Computed values

formula	symmetry	functional	calculated band gap [eV]
CsCuTe$_3$	C2/c	hybrid DFT (HSE06)	0.88
BiGeTe3	R-3	hybrid DFT (HSE06)	0.57
Nb4CoGe	P4/mcc	DFT (r2SCAN)	0.00
BaCaTe4	P4/nbm	hybrid DFT (HSE06)	0.85
Ga$_2$V$_3$O$_8$	P6$_3$mc	hybrid DFT (HSE06)	1.78
Ca7PbZn24O32	P1	B3LYP	2.20
Zr$_8$ON$_2$	C2/m	hybrid DFT (HSE06)	0.00
RbSnTe$_3$	P$\bar{1}$	hybrid DFT (HSE06)	1.38